Calculated properties

[PBE+D3] Al4AsPSb2 (space group Pm): directionally averaged hole effective mass (harmonic mean) = 0.328 m₀, G_Hill = 36.59 GPa, Hill-averaged Young's modulus = 91.87 GPa, polycrystalline Poisson's ratio ν (Hill average) = 0.255, Vickers hardness predicted by an empirical model = 5.525 GPa
[LAK] Rb2WTlF6 (space group No. 225): density of states within about 0.2 eV of the Fermi energy = 1.608 states/eV per atom
[PBE+D3(BJ)] beta-zirconium nitride iodide, -1.5% biaxial (0001) strain at constant perpendicular cell length: mean nearest-neighbour distance = 2.450 Å, shortest N–neighbor distance in the first coordination shell = 2.148 Å, distance from N to its farthest first-shell neighbor = 2.174 Å
[r²SCAN] SbVSe4 (space group No. 187) (remark: doubtful: it includes the strain energy of another functional's geometry): ΔE_f = -0.31 eV per atom
[GGA-PBEsol] CaMnSSe (space group Cm): ΔE_f = -1.18 eV per atom
[GGA-PBE] In2GaAlSb4 (space group Cm): bulk elastic modulus = 41 GPa
[DFT-LDA] In2Al2N3Sb (space group No. 156), at a pressure of 1 GPa: atomic volume = 15.8 A^3/atom
[r²SCAN] Hf2ZrNbSe8 (space group No. 115) (remark: doubtful): density of states within about 0.4 eV of the Fermi energy = 0.331 states/eV per atom
[DFT-LDA] CaGa2P2 (space group No. 194), at a pressure of 1 GPa: lowest zone-centre optic mode frequency (negative when imaginary) = 55.24 cm-1
[GFN1-xTB (tight binding)] AlB3P4 (space group No. 215), ε_[111] = +4.5%, uniaxial (remark: doubtful: the gap is so narrow that the bands may be inverted): CBM effective mass = 0.07 m₀
[optB88-vdW] AuCu3-type YSn3 (space group Pm-3m) (remark: without LO-TO splitting): highest-frequency Γ mode without LO–TO splitting = 133 cm-1
[PET-OMAD-S (machine-learned potential)] Pt3Pb2TeS (space group R3m), -1% uniaxial strain along [0001] (remark: doubtful: it relaxed to a cell whose proportions differ from the given one's by over 8%): E_strain = 0.270 meV/atom, longitudinal stress in uniaxial tension (+) or compression (−) = -0.376 GPa
[GW (G0W0 from LDA)] rhombohedral perovskite potassium metaniobate: calculated direct gap E_g,dir = 4.506 eV
[GGA-PBE] cubic indium monophosphide (space group No. 216), -1% biaxial strain parallel to (001): directionally averaged hole effective mass (harmonic mean) = 0.094 m₀, E_strain = 1.423 meV/atom, mean in-plane normal stress in the tension-positive convention = -0.868 GPa [experiment: unstrained InP (F-43m): hole mass 0.6 m_e (300 K)]
[HSE] Sb2S3, sheet: conduction band minimum below the vacuum level = 4.94 eV
[r²SCAN] Pb3Ga5 (space group C222): ΔE_f = 0.13 eV per atom
[r²SCAN] delta-yttrium(II) hydride: bulk elastic modulus = 85 GPa [experiment: bulk modulus 86.4 GPa]
[GGA-PBEsol] Ti8Mo4CN3 (space group No. 164): ΔE_f = -0.81 eV per atom
[GFN1-xTB (tight binding)] boron monoarsenide (BAs) (space group No. 187): directionally averaged hole effective mass (harmonic mean) = 0.189 m₀
[GGA-PBE] HfZrN (space group No. 65): atomic volume = 15.8 A^3/atom
[GGA-PBE] ordered InHf0.5Ti0.5Si (space group No. 164): ΔE_f = 0.08 eV per atom
[DFT-LDA] ordered Ca3Sn0.5Ge0.5O (space group No. 123), +2.4% biaxial strain parallel to (001): E_strain = 10.48 meV/atom, mean in-plane normal stress in the tension-positive convention = 3.235 GPa
[PBE+D3(BJ)] ordered Hf0.5Zr0.5S2 (space group No. 164), same cell size and shape as HfTiS4: lowest zone-centre optic mode frequency (negative when imaginary) = 38.22 cm-1
[HSE06@PBE] HfPt2SSe5, free-standing 2D crystal, +2% uniaxial strain along the shortest lattice vector, other dimensions fixed (remark: doubtful): ionization potential = 6.02 eV